Computed values

Calculations on the initial uptake of Mo(C6H6)2 after the inhibitor bis(dimethylamino)dimethylsilane (100 Pa; a full layer wherever it stays) on bare W(110) vs. amorphous Si3N4 (4.3 nm⁻² NH2, 4.3 nm⁻² NH) (precursor partial pressure 10 Pa) with transition-state theory on rev-vdW-DF2//r2SCAN+rVV10 (no better than guessing on published processes) (remark: this method missed its lab check on sticking probabilities; first steps on ideal surfaces, not a film's selectivity; one patch of a glass that a learned potential made; the limits are for a further step that takes 1 s or no time; the slab has a lower form; this approach missed its lab check on selectivity; uptake on Si3N4 may be too low; uptake on W(110) is rough) yield a lower estimate of log10 of the relative uptake rate, W(110) vs. Si3N4, at T = 150 °C of 8.6, a lower estimate of log10 of the relative uptake rate, W(110) vs. Si3N4, at T = 250 °C of 7.1, a lower estimate of log10 of the relative uptake rate, W(110) vs. Si3N4, at T = 350 °C of 6.0, an upper limit of log10 of the uptake rate on W(110) over that on Si3N4 at 150 °C of 12.2, an upper limit of log10 of the uptake rate on W(110) over that on Si3N4 at 250 °C of 9.8 and an upper limit of log10 of the uptake rate on W(110) over that on Si3N4 at 350 °C of 8.2.